Computed values

HSE06+D3(BJ) run on V_O+NH defect near the interface of a-HfO2 on single-layer WS2, 1.1 Å into the amorphous HfO2 from interface 1 (remark: one site in one model; a metastable level; this method missed its lab check) finished: ε(+1/0) − E_VBM (monolayer WS2) = 0.37 eV